Computed values

TiN(100) (clean surface), reaction ZnEt2 → ZnEt* + Et* (ZnEt2 = diethylzinc) at a full inhibitor layer of butanethiol (bound by BuSH → C4H9S* + ½ H2; 5.6 per nm²), less one molecule per cell,, 1.78 nm² cell by r2SCAN+rVV10 (remark: other bonds change too; the inhibitors move aside, over an unknown barrier; the reference layer relaxed to a lower form) -> Bader charge on the reacting Ti atom in the transition state 1.91 e, Bader charge on the reacting Zn atom in the transition state 0.88 e, Bader charge on the reacting C atom in the transition state -0.44 e